Simulation summary

aqueous cleavage of the Sn-O bond of Sn(OH)3-OGa(OH)2(H2O) (a cluster model of an oxide of In, Ga, Zn or Sn, such as IGZO or ITO) by HF with H3O⁺, 1 M pre-complexed etchant, +3 explicit H2O, new metal-ligand bond forms first | ωB97M-V/SMD//B3LYP-D4 (remark: this method missed its lab check; the metal has fewer neighbors than in many solids, so may react far more easily than its film; the metal may hold too few waters; ωB97M-V's barriers on metals are below measured ones; forms with a further bridge, which can be much lower, were left out) | Gibbs energy barrier at 25 °C (largest rise from the reactants or any minimum reached first): 58.0 kJ/mol | log10 of the Eyring rate per bond in s⁻¹ (25 °C, 1 mol/L of preassociated etchant): 2.6
aqueous cleavage of the Si-O bond of Si(CH2Cl)(OH)2-OSiH3 (a cluster model of a low-k film or a silane's monolayer) by water (helped by H3PO4), 3 added explicit waters, c(etchant) = 1 mol/L, associative path instead of the lowest path located | LC-ωPBE-D3(BJ)/SMD//B3LYP-D4 (remark: this method missed its lab check) | Gibbs energy barrier at 25 °C (largest rise from the reactants or any minimum reached first): 95.5 kJ/mol